DFT results

compound  symmetry  system  theory  remark  result
diamond cubic Si  Fd-3m  interstitial H next to interstitial O, charge -1, atom: Si with 1 H at 1.63 Å, 1 O at 1.68 Å and 3 Si at 2.33 Å, 1.6 Å from the defect  r²SCAN ΔSCF  such values missed their lab check; one k-point can split like atoms by about 0.3 eV; the frozen core may make Si's shifts 10 to 20% too large; it gave Si-H's shift the wrong sign  Si 2p core-level shift relative to the perfect crystal -0.35 eV
m-ZrO2  -  Ru_Zr, net spin 1 μB at charge -1 and 0 μB at charge -2  HSE  the host also self-traps holes; such energies were too low in their lab check  Eem^vert (h⁺ capture, initial q = -2) 3.06 eV; vertical optical ionization energy, hole to the valence band, initial charge state -1 4.86 eV
HfCuSi2  P4/nmm  -  r²SCAN + Boltzmann transport with electron-phonon scattering  this method missed its lab check  electrical resistivity due to phonon scattering at 295 K, current along a 17.2 μΩ cm; phonon-limited electrical resistivity along c at 295 K 30.1 μΩ cm; electron-phonon resistivity ρe-ph at 295 K (inverse of the orientationally averaged conductivity) 20.0 μΩ cm; EMFP at 295 K (ρλ product / phonon-limited resistivity) 7.26 nm
a-Ta2O5 slab with 4.7 surface OH per nm²  -  reaction C5H7O2* + H2O → Hacac + OH* at a full inhibitor layer of acetylacetone (enol) (bound by Hacac + OH* → C5H7O2* + H2O; 3.1 per nm²), 1.27 nm² cell, gas at 10 Pa  transition-state theory on ωB97M-V//r²SCAN+rVV10  r2SCAN+rVV10 missed its lab check on layers' densities and losses; one patch of a glass that a learned potential made; the slab has a lower form; with estimated vibrations  Arrhenius activation energy for desorption of the gaseous product at 250 °C 1.53 eV; log10 k in s⁻¹ for the product desorption step at 250 °C 4.9
gas-phase dissociation AlMe2(SiH3) → AlMe(SiH3) + CH3  -  -  PBE0-D3(BJ)//ωB97X-D3(BJ)  not checked against measurements  bond cleavage energy at 0 K 3.30 eV
I⁻ + InFI⁺ ion-pair channel of gas-phase InFI2 under electron impact  -  -  ωB97M-V//ωB97X-D3(BJ)  not checked against measurements  thermodynamic threshold (T = 0 K) 7.60 eV
amorphous indium-gallium oxide (1:1 In:Ga)  -  Ga atom (neighbours O at 1.83, 1.94, 2.04 and 2.10 Å; nearest metal Ga at 2.71 Å; 1.73 Å from the defect) with the most spin in its sphere at an O vacancy (charge +1; the missing O was bonded to 1 In and 2 Ga; nearest metals Ga at 1.7 Å, Ga at 1.7 Å, In at 2.6 Å, In at 3.6 Å and In at 3.9 Å)  LAK on r²SCAN geometries  not checked against measurements; a learned potential made the glass; the isotropic part lacks core polarization; this form is never the stable one in HSE06  isotropic hyperfine parameter for ⁶⁹Ga 1372 MHz; principal ⁶⁹Ga hyperfine coupling constant of smallest magnitude 1309 MHz; principal ⁶⁹Ga hyperfine coupling constant of intermediate magnitude 1313 MHz; ⁶⁹Ga hyperfine principal value (largest in magnitude) 1492 MHz
cyclo[CH(SiCl2)CHCHCHCH]* ⟶ (Cp)* + SiCl2* on CoSi2(111) with Si termination  -  -  optB88-vdW//rev-vdW-DF2  not checked against measurements  ΔE of reaction with adsorbates at infinite separation 0.12 eV
the aqueous cleavage of the Si-C bond of Si(OH)3-CH2SiH3 (a cluster model of SiC or SiCO) by F⁻  -  2 further explicit waters, etchant at 1 mol/L, associative path  PBE0-D3(BJ)/SMD//B3LYP-D4  this method missed its lab check; the change with temperature is unreliable  log10 of the Eyring rate constant per bond (s⁻¹) at 80 °C and 1 M etchant -5.9
hydrogen-terminated Si(001)-2×1 surface  -  reaction GaCH3(g) + H* → GaH(CH3)* (insertion in a surface bond) at a surface Ge atom next to Si, 2.36 nm² cell  r²SCAN+rVV10  its k-points omit Γ, so the gap may be too wide  energy of the slab's highest occupied state with respect to vacuum prior to reaction -5.38 eV; lowest unoccupied orbital energy of the unreacted slab on the vacuum scale -3.39 eV
Mo_4 on F-terminated TiN(111), F filling every site of the next N layer  -  lowest heaped or upright form  r²SCAN+rVV10  an idealized termination  shortest Mo-Mo distance in the cluster 2.17 Å; shortest interatomic distance to F in the surface 2.20 Å; sum of the Bader charges of the cluster atoms 0.95 e; ms of the cluster (Hirshfeld, net) 0.9 μ_B; cluster/support interaction energy with the isolated cluster kept at its adsorbed geometry (positive for attraction) 1.64 eV
transition state of the gas-phase reaction Al(CH3CH(CH3)O)(CH3)2 + Si(OCH3)(OSiH3)3 → Al(OSi(OSiH3)3)(CH3)2 + CH3CH(CH3)OCH3  -  singlet path; second reactant: a molecular model of a methoxy group; surface modeled: silica  ωB97X-D3(BJ)  -  imaginary frequency magnitude 611 1/cm; sum of Hirshfeld charges on the atoms of the first reactant -0.08 e
gas-phase abstraction Ru(CH2CHCHCH2)(PhEt) + CH3 → Ru(cyclo[C(CH2CH2)CHCHCHCHCH])(CH2CHCHCH2) + CH4  -  PhEt: ethylbenzene  ωB97X-D3(BJ)  -  d(C-H) for the reacting bond of reactant 1 1.10 Å; MBO(C–H) for the reacting bond in the first reactant 0.97; atomic charge of Ru in the first reactant from Hirshfeld population analysis 0.32 e; Hirshfeld partial charge on C at the reaction center of the first reactant -0.12 e
monoclinic HfO2  P21/c  Ni_i, charge -1, spin 1/2, about C1 symmetry, nucleus: Hf with 7 O at 2.04 to 2.29 Å, 4.24 Å from the atom with the most spin  HSE  this charge is never the stable one  Voronoi atomic spin population ρ 0.021 electrons; spin-up minus spin-down s occupation in the atom's PAW sphere 0.001 electrons; local p-channel spin population (PAW-sphere projection) 0.001 electrons; atomic d spin population ρd (PAW sphere) 0.021 electrons
CH3N adsorbed on Al/Rh-terminated RhAl(110)  -  -  rev-vdW-DF2  -  smallest bond length between N of the adsorbate and Al of the surface 1.90 Å; smallest bond length between N of the adsorbate and Rh of the surface 2.26 Å; C–H bond length in the adsorbate 1.10 Å; C–N bond length in the adsorbate 1.47 Å
InGaZnO4 in the amorphous phase  -  In atom (bonded to 5 O; 3.85 Å from the defect) at interstitial H (charge +1; as a hydroxyl; nearest metals Ga at 2.3 Å, In at 2.7 Å, In at 2.8 Å, Ga at 2.8 Å and In at 3.0 Å)  HSE06 on r²SCAN geometries  such values missed their lab check, which had only other elements; a learned potential made the glass  ¹¹⁵In NQCC (C_Q) 351 MHz